r2SCAN gives As4BeSi2Zn in I-4 an electronic part of the relative permittivity at the r²SCAN level of 10.30.

r2SCAN gives gamma-BLiO2 an electronic part of the relative permittivity at the r²SCAN level of 2.81.

r2SCAN gives Cu2MgSiTe3S in Cm an electronic part of the relative permittivity at the r²SCAN level of 8.49.

r2SCAN gives O2Sc2Te in P2_1/m an electronic part of the relative permittivity at the r²SCAN level of 7.15.

r2SCAN gives ordered CsCaSb0.5As0.5 in Pmma an electronic part of the relative permittivity at the r²SCAN level of 5.52.

r2SCAN gives CuGa2N4Ta in Pmn2_1 an electronic part of the relative permittivity at the r²SCAN level of 7.05.

r2SCAN gives I2Mo2Te in Cmcm an electronic part of the relative permittivity at the r²SCAN level of 11.62.

r2SCAN gives CaGeN2 in I-42d an electronic part of the relative permittivity at the r²SCAN level of 5.21.

r2SCAN gives ordered ZnSn0.5Ge0.5N2 in Pc an electronic part of the relative permittivity at the r²SCAN level of 6.22.

r2SCAN predicts that inverse spinel Mg2TiO4 in Imma has an electronic part of the relative permittivity at the r²SCAN level of 3.87.

r2SCAN predicts that BaHf(PO4)2 in C2/m has an electronic part of the relative permittivity at the r²SCAN level of 2.83.

r2SCAN predicts that K2Se4ZnZr in Cm has an electronic part of the relative permittivity at the r²SCAN level of 6.26.

r2SCAN gives AuLi5O4 in C2/m an electronic part of the relative permittivity at the r²SCAN level of 3.57.

r2SCAN predicts that O2SeY2 in P-3m1 has an electronic part of the relative permittivity at the r²SCAN level of 5.07.

r2SCAN predicts that GaO in R-3m has an electronic part of the relative permittivity at the r²SCAN level of 5.01.

r2SCAN predicts that Al3CuN5P in P2_1 has an electronic part of the relative permittivity at the r²SCAN level of 4.81.

r2SCAN predicts that YbSnCl4 in P2/m has an electronic part of the relative permittivity at the r²SCAN level of 4.90.

r2SCAN predicts that Co2MgS4 in Fd-3m has an electronic part of the relative permittivity at the r²SCAN level of 10.70.

r2SCAN gives AlC32Si30V in P-43m an electronic part of the relative permittivity at the r²SCAN level of 7.21.

r2SCAN gives SiSeS in P21/c an electronic part of the relative permittivity at the r²SCAN level of 5.02.

r2SCAN gives Sr2Ca3Si2N6 in C2/m an electronic part of the relative permittivity at the r²SCAN level of 4.84.

r2SCAN predicts that Ga2HgP4Sn in I-4 has an electronic part of the relative permittivity at the r²SCAN level of 11.34.

r2SCAN predicts that ordered Cs2Li2CuGaSe2.5S1.5 in C2 has an electronic part of the relative permittivity at the r²SCAN level of 4.53.

r2SCAN gives BaAg2TiS4 in I222 an electronic part of the relative permittivity at the r²SCAN level of 7.22.